First-principles data

When 1T-PtS2 in P-3m1 (at 3 GPa) is calculated with r2SCAN+D3(BJ), the change in cell volume is -7.763 %.

We ran DFT (r2SCAN) on wurtzite gallium phosphide in P63mc (at p = 1.5 GPa) and found that its change in cell volume is -1.641 %.

When Sc2In2AlN5 in R-3m (at p = 3 GPa) is calculated with DFT (r2SCAN), the change in cell volume is -1.367 %.

We ran DFT (r2SCAN) on TlInCd2F4Cl2 in I4mm (at p = 4 GPa) and found that its change in cell volume is -7.417 %.